Formula, Method, Remark, Result
"crystalline Ta3MoN4 on a ZrO2 substrate, with 2 interfacial O atoms per nm²", r2SCAN, a learned potential made the glass, workfunction of the detached gate metal 5.993 eV; unrelaxed Wad 2.441 J/m2
I4/mmm SrO2(001) covered by Im-3m Nb(110), r2SCAN+rVV10 with HSE06 band edges, this method failed a lab check: a barrier's change between two metals on one substrate, φBn 2.59 eV; φBp 2.12 eV